First-principles data

GeSb$_2$Se$_2$Te$_2$ (R3m) / PET-OMat-S (machine-learned potential) (remark: doubtful: it includes the strain energy of another functional's geometry) / formation energy: -0.1 eV per atom